Formula & Symmetry & Theory & States at the Fermi level [per eV per atom] \\
\hline
Ca₂GaSi₂ & C2/m & r2SCAN & 0.39 \\
LiNpCu₂P₂ & P3̄m1 & r2SCAN & 0.098 \\
MoNi6Zn & P4/mmm & r2SCAN & 0.25 \\
Mg₁₄ZrAl & Amm2 & r2SCAN & 0.46 \\